Formula; Case; Functional; Remark; Result
bare (10-10) face of AlN; "Ta atom (in C8H24N4Ta; bonded to 4 N, and to N of the surface) of reacted Ta(NMe2)5 (split into C8H24N4Ta (on Al and N) and C2H6N (on Al)), coverage = 0.59/nm2"; r2SCAN+rVV10; other products may be lower; "shortest Ta–N bond length 1.96 Å; maximum bond distance r_max(Ta–N) 2.29 Å; r(Ta_ads–N_surf) 1.97 Å; vertical position with respect to the top non-H surface atom prior to adsorption 2.1 Å"
uncovered, distorted (100) face of TaN in its cubic phase; "surface Ta atom (bonded to 5 N, and to Cl of the adsorbate; 0.7 Å below the adsorbate-free surface's top heavy atom; one of 2 alike) beside intact adsorbed TiCl4, coverage = 0.65/nm2"; r2SCAN+rVV10; "the thin slab distorts; the surface is metastable, as it has a lower form"; "shortest Ta–N bond length 2.15 Å; maximum bond distance r_max(Ta–N) 2.31 Å; interatomic distance of the Ta-Cl bond (substrate to adsorbate) 2.51 Å"
TiN(111) with a full NH adlayer extending the nitrogen sublattice; "Ta atom (in C8H24N4Ta; bonded to 4 N, and to N of the surface) of the adsorbed product of the step N-H* + Ta(NMe2)5 → N-Ta(NMe2)4* + HNMe2, coverage = 1.08/nm2"; r2SCAN+rVV10; "an idealized termination; the product may have lower forms"; "shortest Ta–N bond length 2.03 Å; maximum bond distance r_max(Ta–N) 2.14 Å; r(Ta_ads–N_surf) 1.96 Å; vertical position with respect to the top non-H surface atom prior to adsorption 2.2 Å"